Ca2 Pd6 Sb1 [C2/m], Co(Pd) center (10-fold site), substituted fraction x = 1/24
functional: HISS
DOS near EF (about ±0.4 eV): 0.358 states/eV per atom
spin polarisation in the vicinity of the Fermi level: 1.20 %
total spin magnetic moment of the cell: 2.109 Bohr magnetons
maximum spin magnetic moment on a single atom: 2.506 Bohr magnetons